At the r2SCAN level, Al1 B1 Be1 in F-43m, No. 216 shows a ρ_calc of 2.57 g/cc, an E_hull (compound itself excluded from the hull) of -35 meV/atom, an E_coh per atom of 4.62 eV per atom and a density of states at the Fermi level of 0.01 per eV per atom.